compound; case; method; remark; result
surface reaction SiH₂Cl₂(ads) → SiH₂Cl(ads) + Cl(ads) on Co/Si-terminated CoSi(100) with 13.7 Si adatoms per nm²; 1.17 nm² cell; RPBE//rev-vdW-DF2; the reactant is unbound in this method, so this means little; activation barrier from the adsorbed reactant 0.76 eV
elementary step SiClI* → SiI* + Cl* on the Si-terminated (210) surface of HfSi (cell with b < c < a); -; RPBE//rev-vdW-DF2; -; activation barrier from the adsorbed reactant 0.12 eV
ring ligand loss from adsorbed Ni(cyclo[CCHCHCHCH]) to give Ni* and cyclo[CCHCHCHCH]* on the Al termination of NiAl(100); -; rev-vdW-DF2; "this method missed its lab check; the saddle has no imaginary mode on a rigid slab"; activation barrier from the adsorbed reactant 0.47 eV
the reaction Al(N(CH3)2)2F* → Al(N(CH3)2)2* + F* on Al/Ru-terminated RuAl(110); -; RPBE//rev-vdW-DF2; the top lies below the separated reactants or products; "activation barrier from the adsorbed reactant 1.05 eV; energy of the transition state relative to the gas-phase reactant -0.14 eV"
dissociation of adsorbed RhCl(CO)₂ into adsorbed Rh(CO)₂ and adsorbed Cl on the Si-terminated (011) surface of MnP-type RhSi (b < a < c setting) precovered with 12.6 H per nm²; 1.58 nm² cell; RPBE//rev-vdW-DF2; "the layer rearranges into a higher form than its reference, and a lower one may exist; it may split as it lands"; activation barrier from the adsorbed reactant 0.71 eV
decomposition of adsorbed Hf(HCl)(NH₂)Cl to adsorbed Hf(NH₂)Cl and adsorbed HCl on Hf/N-terminated HfN(100); -; RPBE//rev-vdW-DF2; "freeing the products takes more than this barrier; a reactant or product has no intact minimum; further bonds break past the saddle"; activation barrier from the adsorbed reactant 0.04 eV
reaction Ir(CH2CHCHCH2)(Cp)* → Ir(cyclo[CCHCHCHCH])(CH2CHCHCH2)* + H* on Ir(211) precovered with 7.7 NH per nm²; 1.82 nm² cell; optB88-vdW//rev-vdW-DF2; the same calculation in rev-vdW-DF2 missed its lab check on clean surfaces' barriers; "activation barrier from the adsorbed reactant 1.31 eV; energy of the transition state less that on the clean surface, both relative to the gas 3.28 eV"
CHCHCCHCHCHCO* fragmentation step giving CHCHCHCCHCH* + CO* on an Rh(100) slab; -; optB88-vdW//rev-vdW-DF2; the same calculation in rev-vdW-DF2 missed its lab check; activation barrier from the adsorbed reactant 0.86 eV